Simulation summary

When CsIrP$_{2}$O$_{8}$ (C2/m) is calculated with r2SCAN, the net magnetization is 0.00 μB/atom.
When YGd$_{2}$N$_{3}$ (P$\bar{3}$m1) is calculated with r2SCAN, the net magnetization is 2.33 μB/atom.